Calculated properties

Formula & Symmetry & System & Theory & Remark & Result \\
\hline
lithium iron arsenide & P4/nmm, No. 129 & - & PBEsol & - & theoretical energy gap 0.00 eV \\
Ag2Ni2O3 & P2_12_12_1, No. 19 & - & r²SCAN & - & largest local spin magnetic moment μ_spin 1.610 μ_B \\
Ge4SSe3 & Pm, No. 6 & +1% uniaxial strain along [010], other dimensions held & rev-vdW-DF2 & doubtful & directional harmonic mean hole mass ⟨1/mh*⟩⁻¹ 0.497 m₀ \\
WAs & I4_1md, No. 109 & - & PET-OMAD-S (machine-learned potential) & - & bulk modulus B0 212 GPa \\